DFT results

formula; space group; system; method; mean nearest-neighbour distance [Å]; shortest center-to-vertex distance in the Se coordination polyhedron [Å]; d_max from Se to its first coordination shell [Å]
V2SSe3; Pmn21; +3% biaxial strain in the (001) plane, other dimensions held; r2SCAN+rVV10; 2.412; 2.455; 2.651